Cu in place of one Si atom in the top plane of the Si/Ti-terminated TiSi(210) surface, axes b < c < a by rev-vdW-DF2 (remark: this method missed its lab check on pure metals) -> ΔE_sub (Cu from Cu(s), Si to Si(s)) 2.00 eV, ΔE_seg (this site minus the equivalent site at 5.0 Å depth) 0.67 eV